Task: estimate the PBE+U result for VNb2TaO10 (Pm) (at 12 GPa).
Answer: reciprocal of the direction-averaged inverse hole effective mass 2.152 m_e

Task: estimate the rSCAN result for cubic HfCaO3 (remark: doubtful).
Answer: reciprocal of the direction-averaged inverse hole effective mass 1.333 m_e